DFT results

Crystal, Space group, Method, ΔE_f [eV per atom]
Mg4PdPt2Ag, R-3m, r²SCAN, -0.70
Ti2CrB2, P4/mbm, r²SCAN, -0.67